Simulation summary

We ran r2SCAN on 2H-SiC (initial structure: wurtzite) and found that its relative energy vs. the R3m polymorph is 4.13 meV per atom.